DFT results

interstitial H in amorphous In-Sn-Zn oxide (In:Sn:Zn = 4:1:1), 150-atom sample no. 1 by HSE06 (relaxed in HSE06) + transition-state theory with r²SCAN prefactors (remark: a learned potential made the glass; the activation energy is too high, to judge by measurements on In-Ga-Zn oxides) => log10 of the defect's diffusivity in cm²/s (charge +1, at 100 °C) -16.0, log10 of the defect's diffusivity in cm²/s (charge +1, at 200 °C) -12.8, log10 of the defect's diffusivity in cm²/s (charge +1, at 300 °C) -10.8, log10 of the defect's diffusivity in cm²/s (charge +1, at 400 °C) -9.3